Calculated properties

crystal	space group	case	functional	remark	isotropic part of the ²⁹Si hyperfine tensor [MHz]	axial spin-dipolar term b of the ²⁹Si A-tensor (A∥ = a_iso + 2b) [MHz]
HfSiO4	I41/amd	B_Si-v_O associate, charge 0, spin 1/2, about Cs symmetry, nucleus: Si with 4 O at 1.62 to 1.63 Å, 3.6 Å from the atom with the most spin	PBEsol on HSE06 geometries	the isotropic part lacks core polarization	-14.8	-0.75
Si	-	In_Si-Ni_i associate, charge 0, spin 1/2, about Cs symmetry, nucleus: Si with 1 Ni at 2.27 Å and 4 Si at 2.34 to 2.45 Å, 2.27 Å from the atom with the most spin	HSE06	the isotropic part lacks core polarization	-9.78	-9.91
4H-SiC	-	Mo_Si, 4H polytype, charge -1, spin 3/2, on the quasi-cubic site of Si, about Cs symmetry, nucleus: Si with 4 C at 1.85 to 1.89 Å, 3.11 Å from the atom with the most spin, mean of 2 alike	r2SCAN on HSE06 geometries	the isotropic part lacks core polarization	-27.8	-1.03
zinc-blende SiGe	F-43m	interstitial Mn, an ordered alloy, charge 0, spin 3/2, about C3v symmetry, nucleus: Si with 4 Ge at 2.40 Å, 4.59 Å from the atom with the most spin, mean of 6 alike	r2SCAN on HSE06 geometries	the ground state is unsure; the isotropic part lacks core polarization	1.08	-0.29
β-Si3N4	P63/m	Si on N's site next to Ti on Si's site, charge +2, spin 3/2, on the N site with 3 Si at a mean 1.74 Å, about Cs symmetry, nucleus: Si with 4 N at 1.73 to 1.74 Å, 4.85 Å from the atom with the most spin, mean of 2 alike	r2SCAN on HSE06 geometries	the ground state is unsure; the isotropic part lacks core polarization	-6.09	-0.53
sinoite (Si2N2O)	-	C_N-C_N associate, charge -1, spin 1/2, about C1 symmetry, nucleus: Si with 1 O at 1.64 Å, 2 N at 1.74 to 1.75 Å and 1 C at 1.76 Å, 4.47 Å from the atom with the most spin	DD-PBE0 on HSE06 geometries	the isotropic part lacks core polarization	-17.9	-2.79
α-quartz SiO2	-	Zr_Si-O_i associate, charge +1, spin 1/2, about C1 symmetry, nucleus: Si with 4 O at 1.60 to 1.64 Å, 3.52 Å from the atom with the most spin	PBEsol on HSE06 geometries	the isotropic part lacks core polarization	-0.20	-0.31
c-BN	-	C_N-Si_B associate, charge +1, spin 1/2, about C3v symmetry, nucleus: Si with 3 N at 1.69 Å and 1 C at 1.74 Å, part of the defect, 1.74 Å from the atom with the most spin	HSE06	probably depends on the cell's size; the isotropic part lacks core polarization	-70.4	-18.2